{"formula": "amorphous InGaZnO4", "case": "O atom (neighbours Ga at 1.84 Å (which has 4 O), Zn at 2.03 Å (4 O), Ga at 2.11 Å (6 O), Zn at 2.26 Å (5 O); 2.31 Å from the defect) at interstitial H (charge 0; as H on metal; nearest metals Zn at 1.8 Å, Ga at 2.5 Å, Ga at 2.6 Å, Ga at 2.8 Å and Zn at 2.9 Å)", "xc": "HSE06 on r2SCAN geometries", "remark": "a learned potential made the glass; the structure isn't a minimum in HSE06; this form is never the stable one in HSE06", "isotropic ¹⁷O hyperfine coupling [MHz]": -31.4, "principal ¹⁷O hyperfine value (smallest in size) [MHz]": -9.4, "principal ¹⁷O hyperfine value (middle in size) [MHz]": -9.6, "principal ¹⁷O hyperfine value (largest in size) [MHz]": -75.2}
{"formula": "α-cristobalite SiO2(101) with 4.9 Q3 silanols (single Si-OH) per nm²", "case": "reaction O-Hf(C5H5)(NMe2)2* + H2O → O-Hf(NMe2)2(OH)* + CpH (co-reactant's ligand exchange; following O-H* + HfCp(NMe2)3 → O-Hf(C5H5)(NMe2)2* + HNMe2; the grafted Hf is bonded to one O of the surface), periodic surface cell, 1.63 nm²", "xc": "RPBE//r2SCAN+rVV10", "remark": "not checked against measurements", "adsorption energy before reaction (negative if bound) [eV]": -0.34, "reaction energy (from the separated reactants to the separated products) [eV]": -0.39, "reaction energy (from the separated reactants to the separated products, at the best site found) [eV]": -0.45, "reaction energy (from the separated reactants to the adsorbed products, before desorption) [eV]": -0.23, "desorption energy of the gaseous product [eV]": -0.16}